{"compound": "zinc blende Ge0.5Si0.5", "system": "Hf-for-Ge substitution, ordered model, neutral, Hf relaxed off the site", "method": "r²SCAN", "length of each of the 3 shortest Hf–Si contacts, counting neighbors of Hf and of its unrelaxed position [Å]": 2.53, "Hf–Si bond-stretching force constant k (3 closest Si among the neighbours of Hf and of its original site) [eV/Å²]": 10.2, "hafnium–silicon separation for the 4th closest Si in the combined coordination environment of Hf and its unrelaxed site [Å]": 2.78, "stretching constant k(Hf–Si) for the 4th nearest Si among atoms neighboring Hf or its starting site [eV/Å²]": 4.4}